Crystal, Case, Method, Remark, Bulk energy of the parent phase with respect to monoclinic P21/c bulk [meV per cation]
a free-standing (110) film of 5 cation layers cut from tetragonal (P42/nmc) HfO2, "indexed on a 3.6 × 3.6 × 5.2 Å cell, bare, held to its symmetry", r2SCAN on r2SCAN+rVV10 geometries, not checked against measurements, 147.5
unsupported 6-cation-layer ZrO2 (001) slab cleaved from the tetragonal P42/nmc phase, "hkl in the 3.6 × 3.6 × 5.2 Å cell setting, 2 NH3/26 Å² adsorbed on each face", PBEsol on r2SCAN+rVV10 geometries, not checked against measurements, 78.7
unsupported 6-cation-layer Hf0.5Zr0.5O2 (001) slab cleaved from the tetragonal P42/nmc phase, "hkl relative to a 3.6 Å × 3.6 Å × 5.2 Å cell, alternating Hf and Zr cation planes, each surface covered with 2 NH3 per 26 Å² cell", PBEsol on r2SCAN+rVV10 geometries, not checked against measurements, 106.7